Within optB88-vdW, TaSiC2 [R3m] is found to have an E_form of -0.02 eV/atom.

Within PW91, Rb4AgCl5 [Immm] is found to have a volume of 32.7 Å^3/atom.

Within rVV10, a 2D sheet of GeBi2SeTe3 is found to have an average two-dimensional elastic modulus E2D of 66.00 N/m.

When LaB6 (Pm-3m) is measured, the Poisson's ratio is 0.2 and the Debye temperature is 885 K. Within r2SCAN+rVV10, lanthanum hexaboride [Pm-3m] is found to have a Poisson's ratio from the Hill-averaged bulk and shear moduli of 0.195, an aggregate compressional wave velocity VP of 8.806 km/s, a shear sound speed (polycrystalline) of 5.420 km/s and a Debye temperature derived from elastic moduli of 821.1 K.

In2AsSb [P-4m2] was studied in DFT (LDA) (remark: doubtful), where its arithmetic mean of the Voigt and Reuss shear moduli equals 23.27 GPa, its modulus of elasticity (Hill average) equals 60.77 GPa, its elastic stiffness c11 equals 87.31 GPa, its elastic stiffness c12 equals 28.11 GPa, its elastic stiffness c13 equals 41.24 GPa and its elastic stiffness c33 equals 74.11 GPa.

Within DFT-PBE, TaCu2Al [P4mm] is found to have an E_form of -0.13 eV/atom.

Within PBE+U, GdRh2As2 [P4/nmm] is found to have a cell parameter a of 4.246 Å and a c-axis lattice parameter of 10.07 Å.

CuPt-ordered InAlP2 [R3m] (under biaxial strain of -2.4% in the (0001) plane) was studied in GFN1-xTB (tight binding), where its volume equals 23.0 Å^3/atom.

EuLa2Ni3Zn [Cmcm] was studied in PBE+U, where its magnetic moment equals 1.04 μB/atom.

Ni2Cu3Al3 [C2/m] (under biaxial strain of -1.5% in the (010) plane) was studied in DFT-r2SCAN (remark: doubtful), where its c-axis lattice parameter equals 6.104 Å and its largest Ni–ligand distance in the first coordination shell equals 2.832 Å.

Pb5Zn3S7Se [P3m1] was studied in PET-OMat-S (machine-learned potential) (remark: without LO-TO splitting), where its highest Γ-point phonon frequency equals 288 cm-1.

Within HSE06@PBE, KNaGeF6 [F-43m] (-1.5% biaxial strain parallel to (001), zero out-of-plane strain) is found to have a computed smallest valence-to-conduction band gap at the same k-point of 8.147 eV.